Simulation summary

Task: estimate the PBE+D3(BJ) result for WZ InP(10-10) surface (thickness t = 14.6 Å).
Answer: ionization energy 5.09 eV
Experiment gives InP (F-43m) an ionisation energy of 5.7 eV (sum of gap and electron affinity).

Q: What does PBEsol+D3(BJ) give for a 2D sheet of ordered Mg0.5Zn0.5Br2 (#12) (thickness of 2 layers)?
A: The ionization energy is 7.12 eV.

Q: What does r2SCAN give for the (010) surface of Au2O3 (Fdd2) (12.8 Å film)?
A: The ionization energy is 6.71 eV.

Q: What does PBEsol give for Ga3As2Sb(11-20) surface (#156) (thickness t = 8.2 Å)?
A: The ionization energy is 4.82 eV.

Q: What does PBE give for the neutral point defect V(S) (site 1 of 3) in a sheet of Bi2Sb2SeS3Te2 (20-site supercell) (remark: doubtful)?
A: The ionization energy is 5.10 eV.

Q: What does PBE+D3 give for the (100) surface of α-cristobalite SiO2 (P43212) (7.6 Å film)?
A: The ionization energy is 7.99 eV.
Experiment gives SiO2 (amorphous) an ionisation energy of 9.4 eV.

Q: What does PBE+D3(BJ) give for KCl(001) surface (thickness t = 15.6 Å)?
A: The ionization energy is 6.22 eV.
In the lab, KCl (Fm-3m) shows an ionisation energy of 8.72 eV (photoelectric threshold).

Task: estimate the LAK result for ordered In0.5Al0.5N(11-20) surface (#160) (thickness t = 6.6 Å).
Answer: ionization energy 5.48 eV

Q: What does PBEsol give for In4NPAs2(11-20) surface (#160) (thickness t = 10.2 Å)?
A: The ionization energy is 5.00 eV.

Q: What does PBE+D3(BJ) give for Cu2GaBS4(100) surface (#82) (thickness t = 12.7 Å)?
A: The ionization energy is 5.44 eV.

Q: What does PBE give for a 2D sheet of ordered WSe1.5Te0.5 (remark: doubtful)?
A: The ionization energy is 4.79 eV.

Q: What does LDA give for rocksalt AgCl(001) surface (#225) (thickness t = 16.3 Å)?
A: The ionization energy is 5.77 eV.
When AgCl (Fm-3m) is measured, the ionisation energy is 7.55 eV (UPS).

Q: What does vdW-DF-cx give for wurtzite LiCl(11-20) surface (thickness t = 5.9 Å)?
A: The ionization energy is 7.32 eV.

Task: estimate the PBEsol result for BN(110) surface (#216) (thickness t = 5.1 Å).
Answer: ionization energy 6.52 eV

Q: What does PBE give for the (11-20) surface of wurtzite AlAs (P63mc) (16.0 Å film)?
A: The ionization energy is 5.30 eV.
When AlAs (F-43m) is measured, the ionisation energy is 6 eV.

Task: estimate the revPBE+D3(BJ) result for β-Ga2O3(100) surface (#12) (thickness t = 17.9 Å).
Answer: ionization energy 6.87 eV

Task: estimate the r2SCAN result for the (110) surface of SnSeS (Imma) (13.3 Å film).
Answer: ionization energy 6.05 eV

Task: estimate the PBEsol result for ScIn2Cu3O6(010) surface (#12) (thickness t = 14.8 Å).
Answer: ionization energy 4.39 eV

Task: estimate the LDA result for InSb(110) surface (thickness t = 9.1 Å).
Answer: ionization energy 4.74 eV
When it is measured, the ionisation energy is 4.77 eV (single crystal, (110) face, 300 K, p-type, 5e14 cm-3, photoelectric emission).

Q: What does PBE+D3 give for BaCa2F6(010) surface (#71) (thickness t = 5.8 Å)?
A: The ionization energy is 6.99 eV.

Q: What does PBE give for InCu3O2(0001) surface (#166) (thickness t = 13.1 Å)?
A: The ionization energy is 4.34 eV.

Task: estimate the HSE06 result for GaAlAsSb(11-20) surface (#160) (thickness t = 10.5 Å).
Answer: ionization energy 5.24 eV

Q: What does PBEsol give for LiInO2(11-20) surface (#166) (thickness t = 6.4 Å)?
A: The ionization energy is 5.60 eV.

Task: estimate the r2SCAN+rVV10 result for MgSiP2(010) surface (#33) (thickness t = 4.0 Å).
Answer: ionization energy 6.15 eV